| Formula | Case | Method | Remark | Result |
|---|---|---|---|---|
| an isolated pair of neutral Kr and Pb atoms | lowest electronic state found, classical scattering by the repulsive part of the potential, Kr striking Pb at rest, by laboratory energy | scalar-relativistic r²SCAN | not checked against measurements | nuclear stopping cross-section S_n(E) at E = 140 eV 325 eV Å²; nuclear stopping cross-section S_n(E) at E = 421 eV 609 eV Å²; nuclear stopping cross-section S_n(E) at E = 1404 eV 1150 eV Å²; nuclear stopping cross-section S_n(E) at E = 4213 eV 1870 eV Å² |
| clean W(110) vs. SiOCH modelled as methylated a-SiO₂ with 2.8 Si-CH₃/nm² and 1.4 OH/nm² | initial uptake of tetrakis(dimethylamido)hafnium after the inhibitor acetylacetone (enol) (100 Pa; a full layer wherever it stays), P_prec = 10 Pa | transition-state theory on optB88-vdW//r²SCAN+rVV10 (no better than guessing on published processes) | r2SCAN+rVV10 missed its lab check on sticking probabilities; first steps on ideal surfaces, not a film's selectivity; one patch of a glass that a learned potential made; the slab may have a lower form; this approach missed its lab check on selectivity; uptake on SiOCH may be too high; uptake on W(110) may be too high | orders of magnitude by which uptake on W(110) is faster than on SiOCH at 150 °C -20.7; orders of magnitude by which uptake on W(110) is faster than on SiOCH at 250 °C -18.8; orders of magnitude by which uptake on W(110) is faster than on SiOCH at 350 °C -17.4 |
| *RuH₂(PF₃)₃ → *RuH(PF₃)₃ + *H on RuAl(100) (Al-terminated) | - | optB88-vdW//rev-vdW-DF2 | the same calculation in rev-vdW-DF2 missed its lab check | reaction barrier measured from the adsorbed reactant 0.18 eV |
| Si at the coincidence heterointerface formed by Ta-terminated trigonal Ta₂N(0001) and Cu(111) | solute coverage 1 atom per 0.72 nm², 13:9 coincidence cell, 13.9° rotation, Ta₂N strained -1.2% and -1.2% | RPBE | the same calculation in r2SCAN missed its lab check; an idealized interface, with no sites tried inside the Ta2N; the conductor would break within itself first | change in ideal work of separation per segregant atom, Rice-Wang thermodynamic model, segregant on the Cu fracture surface (negative if embrittling) 0.23 eV |